DFT results

| formula | symmetry | theory | result |
|---|---|---|---|
| orthorhombic Cu3SiS4 | Pmn2_1 | r2SCAN | stiffness matrix element C44 28.8 GPa; stiffness matrix element C55 30.5 GPa; stiffness matrix element C66 28.7 GPa |
| monoclinic Al5Fe3O12 | C2/m | r2SCAN+U | stiffness matrix element C46 -30.0 GPa |
| orthorhombic Pd2CrSi3 | Pmc2_1 | r2SCAN | stiffness matrix element C44 60.4 GPa; stiffness matrix element C55 112 GPa; stiffness matrix element C66 125 GPa |
| rhombohedral Sc7NCl12 | R-3 | r2SCAN | stiffness matrix element C11 66.1 GPa; stiffness matrix element C12 16.2 GPa; stiffness matrix element C13 16.9 GPa; stiffness matrix element C33 72.8 GPa; stiffness matrix element C44 26.3 GPa; stiffness matrix element C14 2.8 GPa |